Computed values

Crystal; Symmetry; Theory; Theoretical density [g cm⁻³]; E_compound − E_competing phases [meV/atom]; Energy of cohesion [eV per atom]; Density of states at the Fermi energy [per eV per atom]
TiSi3 (titanium silicide); I4/mmm; r²SCAN; 3.98; 371; 4.71; 0.49